Compound; Space group; Case; Method; Remark; Substitution energy E_sub [eV]
CN; Pnnm; Al(N) defect, 1 of 16 replaced; PET-OMat-S+D3(BJ) (machine-learned potential); -; 4.25
BaTiS4; C2/c; Zr(Ti) defect, 1 of 8 replaced; HSE06; -; -0.61
Heusler MnRh2Al; -; Co(Mn) defect, 1 of 8 replaced; BEEF-vdW; doubtful: it includes the strain energy of another functional's geometry; 0.90
ordered Hg0.5Zn0.5S; I-42d; Li(Zn) defect, 1 of 8 replaced; HSE06; doubtful: it includes the strain energy of another functional's geometry; 0.94
A15 V3Pd; -; Cd(Pd) defect, 1 of 8 replaced; PBEsol; -; 1.72
Ta2WN3; P3; Hf(W) defect, 1 of 6 replaced; r2SCAN-L; doubtful: it includes the strain energy of another functional's geometry; -4.68
ScGeSb3Te7; P3m1; Cl(Te) defect (site 6 of 7), 1 of 28 replaced; rVV10; -; -0.71
wurtzite InAs; P63mc; Au(In) defect, 1 of 18 replaced; r2SCAN; doubtful; 2.02
Mg3Se2Te; Cc; As substituting for Te, 1 in 8; BEEF-vdW; doubtful: it includes the strain energy of another functional's geometry; 1.95
Ti3NTe; Cmcm; W(Ti) defect (site 2 of 2), 1 of 18 replaced; PET-MAD-S 1.6 (machine-learned potential); -; 2.33
ordered Sr0.5Ca0.5Ag; P4/mmm; Sc(Sr) defect, 1 of 8 replaced; HSE06; -; 0.54
Hf3Ti7Ga3Sb3; P-62m; In(Sb) defect, 1 of 6 replaced; WC; doubtful: it includes the strain energy of another functional's geometry; 1.26
MgVO3; Cmcm; Mo(V) defect, 1 of 6 replaced; HSE06; doubtful: it includes the strain energy of another functional's geometry; 3.40
La2PdCu3As4; P-4m2; Y(La) defect, 1 of 8 replaced; MACE-MPA-0 (machine-learned potential); -; 0.71
CaMg2Au2; I4/mmm; Sr(Ca) defect, 1 of 5 replaced; HSE06; -; -0.04
YPdTl; P31m; Sn(Tl) defect, 1 of 9 replaced; SOGGA; doubtful: it includes the strain energy of another functional's geometry; -1.02